* Rh adatom on free-standing monovacancy graphene (one C atom missing), at its landing site: r²SCAN+rVV10 (remark: this method missed its lab check) distance from the sheet's mid-plane 1.28 Å
* the gas-phase dissociative electron attachment e⁻ + LuOF → LuO⁻ + F: CCSD(T)//ωB97X-D3(BJ) (remark: not checked against measurements) thermochemical threshold energy at 0 K 4.05 eV